First-principles data

1. BN (F-43m), La on B's site, neutral: hybrid DFT (HSE06) (remark: from a small supercell, whose images affect the defect strongly) on-site force constant of La (in any direction) 38.9 eV/Å²
2. B3 AlAs, La incorporated on the Al sublattice (LaAl), neutral: hybrid DFT (HSE06) (remark: its small supercell probably lowers the symmetry; from a small supercell, whose images affect the defect strongly) on-site force constant of La (in any direction) 9.3 eV/Å²
3. cubic InP (F-43m, No. 216), La incorporated on the In sublattice (LaIn), neutral: DFT-PBEsol (remark: from a small supercell, whose images affect the defect strongly) on-site force constant of La (in any direction) 8.3 eV/Å²
4. β-Si$_{3}$N$_{4}$ (P6$_{3}$/m, No. 176), La incorporated on the Si sublattice (LaSi), charge -1, La relaxed off the site, like an interstitial beside a vacancy: DFT (r2SCAN) on-site force constant of La (softest direction) 9.2 eV/Å², on-site force constant of La (intermediate direction) 14.8 eV/Å², on-site force constant of La (stiffest direction) 28.1 eV/Å²
5. cubic diamond (C), La at a substitutional site (LaC), charge +1: DFT (r2SCAN) on-site force constant of La (softest direction) 32.8 eV/Å², on-site force constant of La (intermediate direction) 32.8 eV/Å², on-site force constant of La (stiffest direction) 79.4 eV/Å²
6. zinc-blende BP, La incorporated on the B sublattice (LaB), neutral, La relaxed off the site: hybrid DFT (HSE06) (remark: from a small supercell, whose images affect the defect strongly; rough, as an atom is too loosely held to be harmonic; the force constants are rough) on-site force constant of La (softest direction) 9.4 eV/Å², on-site force constant of La (intermediate direction) 20.4 eV/Å², on-site force constant of La (stiffest direction) 23.0 eV/Å²